m-lanthanum niobate, substitutional vanadium on the lanthanum site, sublattice concentration 1/4 by DFT-PBEsol (remark: doubtful: differences from other cells or methods may come from unequal k-meshes, smearings or other settings) -> largest on-site spin moment 1.607 μB
Rh<sub>3</sub>Al (P4/mbm), substitutional cobalt on the rhodium site (CoRh) (12-fold site), sublattice concentration 1/24 by v2-sregTM -> density of states within about 0.4 eV of the Fermi energy 0.846 states/eV per atom, spin polarisation of the electronic states near the Fermi level -2.10 %, total magnetization of the cell 1.207 μB, largest on-site spin moment 1.603 μB
Ti3Cr3CN5 (P3m1) by r²SCAN+rVV10 (remark: not the ground state) -> density of states within about 0.4 eV of the Fermi energy 0.368 states/eV per atom, spin polarisation of the electronic states near the Fermi level 37.44 %, largest on-site spin moment 2.584 μB
Mo<sub>6</sub>CoPt (P4/mmm), neutral cobalt vacancy (VCo), 32 atoms/cell by DFT-r2SCAN -> average outward relaxation of the first-neighbor shell around the defect 0.006 Å, greatest distance moved by any host atom 0.030 Å
barium sulfate (Pnma) by HSE12 -> computed E<sub>g</sub>^dir 8.672 eV
(010) Sr<sub>6</sub>S<sub>5</sub>Se surface (C2/m), film thickness 6.4 Å by DFT-PBEsol -> E<sub>vac</sub> − E<sub>CBM</sub> 2.40 eV
K<sub>2</sub>Li<sub>2</sub>HfSe<sub>4</sub> (C2/m) by DFT-HSE06 -> computed band-gap energy 1.89 eV
In<sub>2</sub>PSb (I-42d) by DFT-HSE06 -> a 6.229 Å, lattice parameter c 12.36 Å, D<sub>calc</sub> 5.295 g cm⁻³, mean nearest-neighbour distance 2.636 Å, shortest nearest-neighbor distance 2.576 Å